[LDA] Sb2SeTe2 [P-1, triclinic], nanosheet, 1 layer thick (remark: doubtful: it includes the strain energy of another functional's geometry): formation energy per atom = -0.09 eV atom⁻¹
[PET-OMat-S (machine-learned potential)] HfZrCoSi2 [C2/m]: formation energy per atom = -0.88 eV atom⁻¹
[PBEsol] Ag2K2GeS4 [Fddd, orthorhombic]: formation energy per atom = -0.69 eV atom⁻¹
[r2SCAN] SnCoTi4 [P4/mcc, tetragonal]: formation energy per atom = -0.16 eV atom⁻¹